Simulation summary

According to r²SCAN, bcc Mo(111) under a thin melt-quenched Al2O3 layer (layer of 48 atoms per nm², mean of 2 samples, 155 Å² surface cell) (remark: a learned potential made the layer) has a mean Mo-Al bond length between added atoms and the substrate of 2.90 Å and a mean Mo-O bond length between added atoms and the substrate of 2.20 Å.